{"compound": "unsupported ultrathin film of rutile-phase TiO2 (P42/mnm) consisting of 6 cation planes parallel to (101)", "system": "2×1 surface unit cell, area 50 Å², HF adsorbed on both sides, 2 on each", "method": "r2SCAN+rVV10", "remark": "not checked against measurements", "surface stress along the cell's 9.17 Å edge (positive if tensile) [N/m]": -0.34, "surface stress perpendicular to the cell's 9.17 Å edge (positive if tensile) [N/m]": 0.01, "magnitude of the shear surface stress along the cell's 9.17 Å edge [N/m]": 0.03}